Simulation summary

crystal  space group  system  method  remark  result
AgMgSn  I4mm, No. 107  lattice fixed to that of AgInSn  GGA-PBEsol  doubtful  average Fermi velocity 10.08 10⁵ m/s
ZnMg  R-3m, No. 166  -  vdW-DF-cx  doubtful  average Fermi velocity 8.718 10⁵ m/s
CV2  P-3m1, No. 164  -  MS0  doubtful  average Fermi velocity 2.322 10⁵ m/s
LaYSn2  P4/mmm, No. 123  -  GGA-PBEsol  doubtful  average Fermi velocity 2.896 10⁵ m/s
CaLuGaSi  Amm2, No. 38  lattice fixed to that of CaLaGaSi  SCAN  doubtful  average Fermi velocity 3.055 10⁵ m/s
LiRh  P-6m2, No. 187  -  HSE  doubtful  average Fermi velocity 5.628 10⁵ m/s
L12 TiPt3  Pm-3m, No. 221  -  HSE  -  average Fermi velocity 3.509 10⁵ m/s
ScZrInGa  P4mm, No. 99  -  AM05+SOC  doubtful  average Fermi velocity 2.443 10⁵ m/s
ZrAl  Cmcm  on the lattice of ZrSi  r²SCAN  doubtful  average Fermi velocity 4.109 10⁵ m/s
MoPt  P2_1/m, No. 11  -  GGA-PBEsol  doubtful  average Fermi velocity 4.108 10⁵ m/s
La3Al  Pm-3m  -  AM05  doubtful  average Fermi velocity 3.080 10⁵ m/s
Al3Ge  Pm-3m, No. 221  -  vdW-DF2  doubtful  average Fermi velocity 9.040 10⁵ m/s
L12 PtPd3  Pm-3m, No. 221  under biaxial strain of -3% in the (001) plane  MS-B86bl  doubtful  average Fermi velocity 2.731 10⁵ m/s
HfAgGa2  P4/mmm, No. 123  -  vdW-DF3-opt1  doubtful  average Fermi velocity 6.958 10⁵ m/s
Si2GeGa  Cm, No. 8  -  HSE  doubtful  average Fermi velocity 10.19 10⁵ m/s
L12 TiPd3  Pm-3m, No. 221  -  HSE  -  average Fermi velocity 3.142 10⁵ m/s
In2AuAg  Fm-3m, No. 225  -  r²SCAN  doubtful  average Fermi velocity 12.46 10⁵ m/s
LaRu  Pm-3m, No. 221  -  rev-vdW-DF2  doubtful  average Fermi velocity 5.881 10⁵ m/s
BaMg  Fd-3m  -  GGA-PBEsol  doubtful  average Fermi velocity 3.552 10⁵ m/s
CuAg3  Pm-3m, No. 221  -  r2SCAN+SOC  doubtful  average Fermi velocity 10.37 10⁵ m/s
Ta2MoZn  P4/mmm, No. 123  -  LDA  doubtful  average Fermi velocity 4.198 10⁵ m/s
TaPd2  Immm  +2.4% biaxial strain in the (001) plane  HSE  -  average Fermi velocity 5.849 10⁵ m/s; ΔE vs. the undeformed cell 19.57 meV per atom; average in-plane stress (tensile positive) 8.194 GPa
Sn2AsTe  R-3m, No. 166  -  SCAN+rVV10  doubtful  average Fermi velocity 7.445 10⁵ m/s
MgLaAl2  P4/mmm, No. 123  -  optPBE-vdW  doubtful  average Fermi velocity 5.273 10⁵ m/s
BaSrPdZn  R3m, No. 160  -  r²SCAN  doubtful  average Fermi velocity 3.360 10⁵ m/s; ρλ along the c-axis 31.65 10⁻¹⁶ Ω m²
LaYCu2  P4/mmm, No. 123  -  LDA  doubtful  average Fermi velocity 4.136 10⁵ m/s
ZrInSi2  P4/mmm, No. 123  lattice fixed to that of ZrInAl2  GGA-PBEsol  doubtful  average Fermi velocity 6.226 10⁵ m/s
AgLa2Y  P4/mmm, No. 123  -  HSEsol  doubtful  average Fermi velocity 3.232 10⁵ m/s
In (indium)  R-3m, No. 166  -  HSE  doubtful  average Fermi velocity 13.42 10⁵ m/s
Al2RuPd  Fm-3m, No. 225  -  MS2  doubtful  average Fermi velocity 4.767 10⁵ m/s
Hf3Si  Pm-3m, No. 221  -  rSCAN  -  average Fermi velocity 3.839 10⁵ m/s
Mg2ScZn  P4mm  -  LDA  doubtful  average Fermi velocity 4.061 10⁵ m/s